Calculated properties

When CsKBrI (space group R3m) (+2% uniaxial strain along [0001], other dimensions held) is calculated with DFT-r2SCAN, the mean distance to the closest neighbouring atom is 3.523 Å, the minimum first-shell distance around Br is 3.429 Å and the longest Br bond length in the first coordination shell is 3.663 Å. We ran DFT-PBEsol on Zr₂WTiSi₄ (space group Pm, no. 6) and found that its N(E) within ~0.2 eV of EF is 0.533 states/eV per atom, its polycrystalline shear modulus in the Voigt-Reuss-Hill approximation is 95.85 GPa, its Hill Young's modulus EH is 242.2 GPa, its ν (Hill average) is 0.263, its polycrystalline P-wave velocity is 6.539 km/s and its polycrystalline shear wave velocity is 3.707 km/s. When ZrTa₂MoSi₂ (space group Cm, no. 8) is calculated with MACE-MPA-0 (machine-learned potential), the polycrystalline shear modulus in the Voigt-Reuss-Hill approximation is 99.98 GPa, the Hill Young's modulus EH is 259.0 GPa, the ν (Hill average) is 0.295, the polycrystalline P-wave velocity is 5.780 km/s, the polycrystalline shear wave velocity is 3.115 km/s and the θD from elastic constants is 408.7 K. We ran DFT-r2SCAN on SrCu₂Sn₂ (space group C2/m, no. 12) (-1% uniaxial strain along [001]) (remark: without LO-TO splitting) and found that its top zone-centre optical mode is 209 1/cm. In the lab, MnTiO3 (R-3) shows an ordered moment of 4.6 μB (for Mn, neutron diffraction). When pyrophanite (MnTiO₃) (space group R3̄, no. 148) is calculated with DFT-HSE06, the calculated direct band gap is 3.771 eV and the maximum site-projected spin moment is 4.359 μ_B. When SbNTe (space group P2₁/c, no. 14) (+2% biaxial strain in the (001) plane) is calculated with rVV10, the longest Te bond length in the first coordination shell is 2.949 Å and the perpendicular strain ε⊥ along the (001) normal is -1.168 %. We ran PBEsol+DMFT on TiTaMnNi (space group F4̄3m, no. 216) and found that its maximum PM-phase persistent d-shell moment is 0.149 μ_B, its maximum equal-time d-shell moment is 1.815 μ_B and its quasi-particle mass in units of the bare band mass is 1.245. We ran AM05 on NaAlS₂ (space group R3̄m, no. 166) and found that its calculated band gap is 2.49 eV. When MgPt2Ni (space group Cmmm) (+6.75% shear strain between [010] and [100]) is calculated with DFT-r2SCAN (remark: without LO-TO splitting), the top zone-centre optical mode is 355 1/cm. When CsCl-type IrAl (-2.25% uniaxial strain along [001]) is calculated with DFT-PBEsol, the lowest zone-centre optic mode frequency (negative when imaginary) is 297.2 1/cm. When RbAgMgCl4 (space group I4mm) (on the lattice of RbKMgCl4) is calculated with DFT-HSE06, the calculated band gap is 4.13 eV. We ran DFT-r2SCAN on SrZnPt2Sn (space group I-4m2) and found that its enthalpy of formation is -0.77 eV/atom. We ran DFT-r2SCAN on Nb₃MoC₂N₂ (space group Pmm2, no. 25) and found that its N(E) within ~0.2 eV of EF is 0.418 states/eV per atom. We ran DFT-r2SCAN on Mg₅CdZn₄Sn₂ (space group I4/mmm, no. 139) (+1.6% biaxial strain in the (001) plane) and found that its length of lattice vector a is 4.496 Å, its c-axis lattice parameter is 23.54 Å, its density is 5.114 g/cm³, its mean distance to the closest neighbouring atom is 2.903 Å, its minimum first-shell distance around Mg is 2.836 Å and its longest Mg bond length in the first coordination shell is 3.255 Å. When Ta₃Ru (space group Fm3̄m, no. 225) is calculated with PBEsol+DMFT, the maximum PM-phase persistent d-shell moment is 0.078 μ_B, the maximum equal-time d-shell moment is 1.539 μ_B and the quasi-particle mass in units of the bare band mass is 1.036. We ran HSE06+D3(BJ) on NiTe (space group R3̄m, no. 166) (-1% uniaxial strain along [1-100]) (remark: without LO-TO splitting) and found that its top zone-centre optical mode is 257 1/cm. We ran rMS-RPBEl on ScNbCo₄ (space group F4̄3m, no. 216) (-1% biaxial strain in the (110) plane) and found that its calculated band gap is 0.00 eV. We ran DFT-r2SCAN on HfZrSbN (space group P6̄m2, no. 187) and found that its N(E) within ~0.2 eV of EF is 0.385 states/eV per atom. We ran DFT-PBEsol on CGe2Pb3Si2 (space group Cm) and found that its N(E) within ~0.4 eV of EF is 0.171 states/eV per atom, its highest Gamma-point phonon wavenumber of the calculated cell is 681.9 1/cm and its enthalpy of mixing ΔH_mix from the I4̄2m end members CGe₂Si₅ and CGe₂Pb₅ is 125.6 meV per atom. When Ba₂ZnGe (space group Fm3̄m, no. 225) is calculated with PBEsol+SOC, the lowest zone-centre optic mode frequency (negative when imaginary) is 69.64 1/cm. When Li₂HfP₂ (space group P3̄m1, no. 164) is calculated with PET-MAD-S 1.6 (machine-learned potential), the volume is 16.7 Å3/atom. We ran SCAN on SrAuO₂ (space group P4/mmm, no. 123) and found that its volume is 15.0 Å3/atom. When Sc₃NiGa₃Ge₂ (space group P6̄2m, no. 189) is calculated with DFT-PBEsol, the bulk modulus is 102 GPa. When ScZrGe (space group P4/nmm) is calculated with DFT-r2SCAN, the N(E) within ~0.2 eV of EF is 0.587 states/eV per atom, the direction-averaged ωp is 3.015 eV, the in-plane Drude plasma frequency is 3.456 eV, the intraband plasma frequency ωp (E ∥ c) is 1.841 eV, the ρ × λ (directional average) is 20.94 10⁻¹⁶ Ω m² and the (ρλ)_ab is 16.65 10⁻¹⁶ Ω m². When Sr3CaAu4P4 (space group C2/m) is calculated with DFT-r2SCAN, the density is 7.451 g/cm³, the mean distance to the closest neighbouring atom is 2.733 Å, the length of lattice vector a is 18.31 Å, the cell parameter along the b axis is 4.326 Å, the c-axis lattice parameter is 7.492 Å and the interaxial angle β in the conventional cell is 114.1 deg. We ran MVS on MgCd2Zn2Te5 (space group Imm2) and found that its calculated band gap is 2.65 eV. When Al₄P₃Bi (space group R3m, no. 160) is calculated with DFT-r2SCAN, the volume is 23.0 Å3/atom. When Mg₂PbSe₄ (space group I4̄2m, no. 121) is calculated with DFT-HSE06, the volume is 29.7 Å3/atom. When TiRhZn (space group C2/c, no. 15) is calculated with DFT-PBEsol, the bulk modulus is 171 GPa. When W₅Ta₄ (space group C2/m, no. 12) is calculated with MACE-MPA-0 (machine-learned potential), the lowest zone-centre optic mode frequency (negative when imaginary) is 82.90 1/cm. We ran MACE-MPA-0 (machine-learned potential) on B11 TiAg (space group P4/nmm, no. 129) and found that its lowest zone-centre optic mode frequency (negative when imaginary) is 85.09 1/cm. When Zr₆Ga₂P (space group P6̄2m, no. 189) is calculated with PET-MAD-S 1.6 (machine-learned potential) (remark: without LO-TO splitting), the top zone-centre optical mode is 356 1/cm.